First-principles data

r2SCAN gives Y3Sc3ReTe2 (#189) an E_form of -0.79 eV/atom.

r2SCAN gives Pr5Ge3C (#193) an E_form of -0.69 eV/atom.

r2SCAN predicts that Sr2ThF8 (#139) has an E_form of -4.30 eV/atom.

r2SCAN predicts that CsAgIrF6 (#5) has an E_form of -1.94 eV/atom.

r2SCAN predicts that Ni3Pt4 (#146) has an E_form of -0.08 eV/atom.

r2SCAN+rVV10 gives SrNiSb (#187) an E_form of -0.72 eV/atom.

r2SCAN+rVV10 gives C6H8N2 (P21/c) an E_form of -0.06 eV/atom.

r2SCAN predicts that CaMnRhAs2 (#119) has an E_form of -0.80 eV/atom.